{"formula": "Y,Ta-codoped polar orthorhombic ZrO2 (Pca2₁) with 3.12% Y and 3.12% Ta on the cation sites", "case": "stress-free, single Zr30YTaO64 special quasirandom structure, lowest-barrier path found without constraints for polarization reversal in 32 formula units", "xc": "DFT-PBEsol", "remark": "not checked against measurements", "polarisation switching barrier [meV per formula unit]": 33.1}
{"formula": "magnesium- and silicon-codoped wurtzite GaN, with 8.33% and 8.33% of cation sites occupied, respectively", "case": "stress-free, single Ga40Mg4Si4N48 special quasirandom structure, lowest-barrier path found without constraints for polarization reversal in 48 formula units", "xc": "HSE06 on r²SCAN+rVV10 geometries", "remark": "not checked against measurements", "polarisation switching barrier [meV per formula unit]": 97.7}
{"formula": "polar orthorhombic (Pca21) HfO2 with Sm on 6.25% of the cation sites and compensating vacancies on 1.56% of the O sites", "case": "stress-free, one quasi-random Hf30Sm2O63 cell, lowest unconstrained path found for polarization reversal in 32 formula units", "xc": "DFT-PBEsol", "remark": "not checked against measurements", "polarisation switching barrier [meV per formula unit]": 48.3}
{"formula": "polar orthorhombic (Pca21) HfO2 with Sr on 3.12% of the cation sites and compensating vacancies on 1.56% of the O sites", "case": "(111) thin film, +2% epitaxial strain, one Hf31SrO63 SQS supercell, lowest unconstrained path found for ferroelectric switching of 32 f.u.", "xc": "DFT-PBEsol", "remark": "not checked against measurements; the path passes a structure below both polar states", "polarisation switching barrier [meV per formula unit]": 27.2}